Calculated properties

* Zn₃Mg₂SeS₄ (space group I-4m2, #119), N dopant on a Se site (N_{Se}): r2SCAN with HSE06 band edges (remark: further charges may be stable) no-phonon line energy for electron trapping by the defect in charge state 0 2.48 eV, reorganization energy for electron capture by the q = 0 defect 0.65 eV, mean phonon energy of the q → q − 1 electron-capture transition with q = 0 41 meV, Huang–Rhys factor (lower bound) for electron capture in the 0 charge state 15.8, classical barrier for nonradiative electron capture in the 0 charge state 1.28 eV, peak emission energy Eem for electron capture at charge 0 (if radiative) 1.83 eV
* ferroelectric orthorhombic HfO₂, complex of a Ta dopant on a Hf site and a Sc dopant on a Hf site (Ta_{Hf}–Sc_{Hf}): HSE (remark: some electrons of Sc_Hf–Ta_Hf(-5) may be the host's own; Sc_Hf–Ta_Hf(-5) may not be converged; some electrons of Sc_Hf–Ta_Hf(-6) may be the host's own; Sc_Hf–Ta_Hf(-6) may not be converged) (6-/5-) defect level above the top of the valence band 5.90 eV, (6-/5-) defect level below the bottom of the conduction band 0.19 eV
* β-Si3N4 (space group P63/m), C on Si's site next to P on Si's site: HSE (remark: shallow levels aren't counted) maximum stable charge 1 e
* (10-10)-oriented anti-CdI2-type Ag₂F surface, terminated by a half layer of F, with Ag beneath: r²SCAN vacuum work function 5.02 eV
* Zn4B6O13 (space group I-43m), Li on Zn's site: r2SCAN with HSE06 band edges (remark: further charges may be stable) unpaired electron number in the q = 0 state 1, unpaired electron number in the q = -1 state 0.00
* BaHf(PO4)2 (space group P-3m1), O vacancy, site 2d at 1/3 2/3 0.06: r2SCAN with HSE06 band edges (remark: further charges may be stable; The perfect crystal gains by a distortion that a defect or a carrier set off in another calculation, so it is probably unstable at 0 K, and these numbers are for the undistorted form; From another starting structure this defect rearranged the whole cell, so a lower form exists, its energies are upper limits, and its levels may be wrong) no-phonon line energy for electron trapping by the defect in charge state +1 3.50 eV, reorganization energy for electron capture by the q = +1 defect 2.08 eV, mean phonon energy of the q → q − 1 electron-capture transition with q = +1 82 meV, classical barrier for nonradiative electron capture in the +1 charge state 0.25 eV, peak emission energy Eem for electron capture at charge +1 (if radiative) 1.43 eV, luminescence band width at 300 K for capture of an electron by the defect with charge +1 1.01 eV
* (01-12)-oriented Ca₃Sr₆Ba₂ surface (space group R-3m, #166), Ca-terminated, with Sr beneath: r²SCAN average surface stress (fxx + fyy)/2 (positive in tension) 0.0 N/m
* (10-10)-oriented MnZnBaF₆ surface (space group P312, #149), terminated by a half layer of BaF₂, with Zn beneath, from the bulk band edges: HSE electron affinity 1.88 eV
* Nb₂AuSe₄ (space group P3m1, #156): r2SCAN+rVV10 geometric thickness of one layer (without vdW radii) 10.83 angstrom, lattice strain on going from bulk to free-standing monolayer 0.2 %, d_interlayer (bulk) 13.98 angstrom, closest atomic contact between neighboring layers 3.72 angstrom
* Ca2BiFeO6 (space group C2/m), (110) surface, ending in half a plane of Bi over O, from the bulk band edges: r2SCAN+U electron affinity 3.17 eV
* V₂Ta₂BaO₁₁ (space group R-3m, #166), O vacancy (Vac_{O}), site 9d at 0.5 0 0.5, in the growth that favours it most: r2SCAN with HSE06 band edges (remark: further charges may be stable; By its imaginary polar vibration the perfect crystal would distort at 0 K, and these numbers are for the undistorted form) formation energy (charge +2, Fermi level at VBM) -4.09 eV, formation energy (charge +1, Fermi level at VBM) -0.85 eV
* orthorhombic-I ZrO2 (space group Pbca), (001) surface, ending in O over Zr, from the bulk band edges: r²SCAN electron affinity 3.56 eV; vs expt.: ZrO2 (phase not stated): electron affinity = 2.4 eV
* Y3AlC (space group Pm-3m), (210) surface, ending in Y2C over YAl and, on the other side, ending in YAl over Y2C: r²SCAN γ_avg 1.51 J/m^2, mean tensile surface stress averaged over in-plane directions 0.9 N/m
* Heusler Pd2HfSn (space group Fm-3m), (100) surface, ending in half a plane of Pd over HfSn: r²SCAN average surface stress (fxx + fyy)/2 (positive in tension) 2.2 N/m
* α-quartz SiO2 (space group P3221), Ga on Si's site next to interstitial Na: HSE (remark: the host may rearrange around Ga_Si–Na_i(-2); Ga_Si–Na_i(-2) may not be converged; some electrons of Ga_Si–Na_i(-2) may be the host's own; shallow levels aren't counted) minimum stable charge -2 e
* Sc₂MgS₄ (space group Fd-3m, #227), interstitial H atom (Hᵢ), in the growth that favours it most: r2SCAN with HSE06 band edges formation energy ΔEf with the Fermi level at the center of the bandgap 1.42 eV
* Na₂HPO₃·5H₂O (space group Pmn2₁, #31): r2SCAN+rVV10 interlayer binding energy without relaxation of the isolated layer 64.4 meV/Å^2, d_interlayer (bulk) 6.40 angstrom, closest atomic contact between neighboring layers 1.81 angstrom
* Hf2Pd2InSb (space group I-42d), (001) surface, ending in 2 Pd over Hf2InSb, from the bulk band edges: HSE VBM depth below vacuum 4.25 eV
* Y3Ni4B4C3 (space group I4/mmm), (103) surface, ending in Y over Y and Ni: r²SCAN vacuum work function 2.61 eV
* (100)-oriented CrF₅ surface (space group Pbcm, #57), F-terminated, with 2 F beneath: r2SCAN+U+rVV10 average surface stress (fxx + fyy)/2 (positive in tension) 0.0 N/m
* ZrGeTe₄ (space group Cmc2₁, #36), N dopant on a Te site (N_{Te}), site 4a at 0 0.22 0.42: r2SCAN+rVV10 with HSE06 band edges (-/0) defect level above the top of the valence band 0.02 eV, (-/0) defect level below the bottom of the conduction band 0.72 eV
* CdBiS₂Br (space group C2/m, #12), interstitial H atom (Hᵢ): HSE (remark: further charges may be stable) (-/+) defect level above the top of the valence band 2.17 eV, (-/+) defect level below the bottom of the conduction band 0.41 eV
* BaIn2P2 (space group P63/mmc), (10-11) surface, ending in half a plane of BaIn2 over In: r2SCAN+rVV10 average surface stress (fxx + fyy)/2 (positive in tension) 0.1 N/m
* Ag₀.₆₅Cu₀.₃₅InTe₂ (space group I-42d, #122), random substitutional alloy: HSE theoretical VBM–CBM gap 0.99 eV
* K₂PtO₆H₆ (space group P-3, #147): r2SCAN+rVV10 E_exfol 30.3 meV/Å^2, per-atom exfoliation energy 69 meV atom⁻¹, exfoliation energy from a more stable stacking 36.3 meV/Å^2, ionisation energy I of the free-standing layer 5.07 eV
* WMg₃N₄ (space group Pmn2₁, #31), N vacancy (V_{N}), site 2a at 0 0.14 0.6, in the growth that favours it most: r2SCAN with HSE06 band edges (remark: further charges may be stable) formation energy (charge +3, Fermi level at VBM) -0.74 eV, formation energy (charge +2, Fermi level at VBM) -1.20 eV, formation energy (charge +1, Fermi level at VBM) -0.54 eV, formation energy (charge 0, Fermi level at VBM) 2.69 eV, formation energy (charge -1, Fermi level at VBM) 6.54 eV, formation energy (charge -2, Fermi level at VBM) 11.17 eV
* (100)-oriented cristobalite-type GeO₂ surface (space group P4₁2₁2, #92), GeO-terminated, with O beneath: r²SCAN γ_surf 1.09 J/m^2
* Sr3P6O6N8 (space group P-3), N vacancy, site 6g at 0.03 0.33 0.39: DD-RSH-CAM (remark: further charges may be stable) (-/+) defect level above the top of the valence band 4.09 eV, (-/+) defect level below the bottom of the conduction band 3.28 eV, (2-/-) defect level above the top of the valence band 5.42 eV, (2-/-) defect level below the bottom of the conduction band 1.95 eV, (3-/2-) defect level above the top of the valence band 5.95 eV, (3-/2-) defect level below the bottom of the conduction band 1.42 eV
* ScI₃ (space group R-3, #148), Te dopant on an I site (Te_{I}), in the growth that favours it most: r2SCAN+rVV10 with HSE06 band edges formation energy (charge +3, Fermi level at VBM) 1.32 eV, formation energy (charge +2, Fermi level at VBM) 0.82 eV, formation energy (charge +1, Fermi level at VBM) 0.67 eV, formation energy (charge 0, Fermi level at VBM) 1.28 eV, formation energy (charge -1, Fermi level at VBM) 2.66 eV
* NbCrGe (space group P-62m), (10-10) surface, ending in Nb over Ge: r²SCAN γ_surf 2.41 J/m^2
* MgAlON (space group Pca21), (100) surface, ending in MgAlN over O: r²SCAN theoretical surface band gap 2.57 eV
* (11-1)-oriented Cd₂Si₂AsP₃ surface (space group C2, #5), P-terminated, with CdSi beneath, from the bulk band edges: r²SCAN VBM depth below vacuum 5.42 eV